crystal; space group; system; method; calculated VBM–CBM gap [eV]
Li₂Na₂TlRb₃Te₄; Fmm2; -; hybrid DFT (HSE06); 2.75
A15 CoV₃; -; -; optB88-vdW; 0.00
Pb₅SrTe₆; C2/m; +3% (001) biaxial strain; hybrid DFT (HSE06); 1.34
PdCaP; P6₃/mmc; -2% (10-10) biaxial strain; WC; 0.00